r²SCAN on HSE06 geometries gives a Si monovacancy (V_Si) in beta-silicon nitride (charge 0, spin 1, about Cs symmetry, nucleus: N with 1 N at 1.50 Å and 2 Si at 1.73 to 1.77 Å, part of the defect, 3.86 Å from the atom with the most spin) (remark: in a test radical the isotropic part was over 25% off the all-electron value) a ¹⁴N Fermi contact hyperfine constant of -0.23 MHz and a ¹⁴N anisotropic hyperfine constant b (A∥ = a + 2b) of 0.06 MHz.